When a neutral Pt vacancy (site 3 of 3) in Sr2Pt4Al3Si in C222 (30-atom supercell, elemental reference states) is calculated with DFT-PBEsol, the formation energy is 3.05 eV.
We ran r²SCAN+D3(BJ) on neutral antisite Te on the Zn sublattice (site 3 of 3) in CdZn3S2Te2 in Pm (32-atom supercell, elemental reference states) and found that its formation energy is 3.21 eV.
When a neutral O vacancy (3-fold site) in calcium titanate in Imma (40-atom supercell, elemental reference states) is calculated with DFT-r2SCAN, the formation energy is 5.85 eV.
We ran DFT-PBEsol on a neutral Ge vacancy in YbRu2Ge2 in I4/mmm (25-atom cell, from the pure elements) and found that its formation energy is 3.57 eV.
When a neutral Ir-on-Mn antisite in MnIr3 in I4/mmm (32-atom cell, Ir-rich) is calculated with r²SCAN+rVV10 (remark: doubtful: it includes the strain energy of another functional's geometry), the formation energy is 0.04 eV.
We ran r²SCAN+D4 on a neutral S vacancy (3-fold site) in Bi4As2S3 in P-3m1 (36-atom supercell, elemental reference states) and found that its formation energy is 1.76 eV.
We ran r²SCAN+D3(BJ) on a neutral As vacancy in ordered MoP1.5As0.5 in Cm (36-atom supercell, elemental reference states) (remark: doubtful: it includes the strain energy of another functional's geometry) and found that its formation energy is 3.18 eV.
When a neutral Ge vacancy in VWGeSi3 in Amm2 (36-atom supercell, elemental reference states) is calculated with PET-OMat-S (machine-learned potential), the formation energy is 1.95 eV.
When a neutral Ge vacancy (site 3 of 12) in Ge3Si in Pm (64-atom cell, Si-rich) is calculated with DFT (LDA) (remark: doubtful: it includes the strain energy of another functional's geometry), the formation energy is 2.89 eV.
We ran DFT-HSE06 on a neutral Se vacancy (site 7 of 8) in TiSn2PtSe8 in P1 (24-atom supercell, elemental reference states) (remark: doubtful: it includes the strain energy of another functional's geometry) and found that its formation energy is 1.73 eV.
We ran PET-OMAD-S (machine-learned potential) on neutral interstitial Au in Pd6AuSn12 in R-3 (38-atom supercell, elemental reference states) and found that its formation energy is -1.36 eV.
We ran DFT-PBEsol on neutral antisite Zr on the Zn sublattice in Zr5ZnSb3 in P63/mcm (36-atom supercell, elemental reference states) and found that its formation energy is 2.70 eV.
When a neutral As vacancy (site 4 of 5) in GaAl5As5Sb in Pm (48-atom cell, from the pure elements) is calculated with BEEF-vdW, the formation energy is 4.09 eV.
We ran DFT (LDA) on a neutral Al vacancy (next to 12 Al, 1 Fe and 1 La) in LaFeAl11 in P-1 (26-atom cell, from the pure elements) (remark: doubtful: it includes the strain energy of another functional's geometry) and found that its formation energy is 1.06 eV.
We ran MS0 on neutral interstitial Al in Ba3AlN3 in P63/m (42-atom supercell, elemental reference states) (remark: doubtful: it includes the strain energy of another functional's geometry) and found that its formation energy is -0.16 eV.
We ran DFT-HSE06 on a neutral As vacancy (site 2 of 2) in In3AlP3As in Cm (32-atom cell, from the pure elements) (remark: doubtful: it includes the strain energy of another functional's geometry) and found that its formation energy is 3.49 eV.
We ran DFT-PBEsol on a neutral Te vacancy (site 3 of 3) in Cd7S3SeTe3 in R3m (42-atom supercell, elemental reference states) and found that its formation energy is 2.04 eV.
When neutral N at an interstitial site in MgIn5Se8 in I-4m2 (28-atom supercell, elemental reference states) is calculated with DFT (LDA) (remark: doubtful: it includes the strain energy of another functional's geometry), the formation energy is 1.75 eV.
We ran DFT-HSE06 on a neutral Hf vacancy in La2Hf3O9 in I23 (28-atom supercell, elemental reference states) and found that its formation energy is 15.70 eV.
When a neutral Pt vacancy in RuPt in P4/nmm (36-atom supercell, Ru-rich conditions) is calculated with DFT-r2SCAN (remark: doubtful), the formation energy is 1.51 eV.
When a neutral Sb vacancy in Y5Ir2Sb in Fmmm (32-atom supercell, elemental reference states) is calculated with DFT-PBEsol, the formation energy is 3.20 eV.
We ran r²SCAN+rVV10 on a neutral Ge vacancy in SrNiGe2 in R-3m (32-atom cell, from the pure elements) and found that its formation energy is 1.60 eV.
We ran PET-OMat-S (machine-learned potential) on neutral antisite Si on the Sn sublattice in CdSnSiO5 in C2/c (48-atom supercell, elemental reference states) and found that its formation energy is -2.07 eV.
When a neutral Al vacancy in YbCuAl2 in C2/m (36-atom cell, from the pure elements) is calculated with DFT-PBEsol, the formation energy is 1.78 eV.